Computed values

slab of GaN(0001) passivated with OH on ¾ of its uppermost Ga atoms and H2O on the remaining ¼, after one-for-one replacement of OH by Cl to a coverage of 2.9 Cl/nm², removal of one surface atom as GaCl3(g), A = 1.05 nm² per surface cell by HSE06//r²SCAN+rVV10 (remark: not checked against measurements; an upper bound; the polar slab has an unscreened field; the starting surface has a lower form) => energy required for removal at the least strongly held site found, any ligands being taken from the surface 5.97 eV
gas-phase dissociative electron attachment e⁻ + SiMe2(nPr) → SiMe2⁻ + nPr by CCSD(T)//ωB97X-D3(BJ) (remark: not checked against measurements) => thermodynamic energy threshold E_thr at 0 K 2.06 eV
gas-phase reaction Si(CH3)3(N(CH3)2) → Si(CH3)(N(CH3)2) + C2H6 by optB88-vdW//PBE0-D3(BJ) (remark: not checked against measurements) => ΔH_r(T = 298 K) 184.6 kJ/mol
amorphous In-Ga-Zn oxide (In:Ga:Zn = 5:1:3), O atom (bonded to 2 In and 2 Zn; 3.51 Å from the defect) at interstitial H (charge -1; as a hydroxyl; nearest metals Ga at 2.4 Å, Ga at 2.5 Å, In at 2.6 Å, Zn at 3.0 Å and In at 3.1 Å) by LAK on r²SCAN geometries (remark: such values missed their lab check; a learned potential made the glass; it may ionize in a larger cell; metals trap two of the electrons, and in HSE06 such forms are almost never as stable as charge +1; includes a lasting rearrangement of the glass) => ¹⁷O quadrupole coupling constant (C_Q) 3.60 MHz